Calculated properties

At the r2SCAN level, BaB2S4 (Cc) shows a ρ_calc of 2.93 g/cm³, a decomposition energy (negative if stable) of 51 meV/atom and a cohesive energy Ec of 4.85 eV/atom.

According to r2SCAN+U, Na2MnCl6 (R3) has a ρ_calc of 2.41 g/cm³.